compound  symmetry  functional  energy difference ΔE with respect to the P312 phase [meV per atom]
Ca1 F6 Tc1  #225  WC  30.45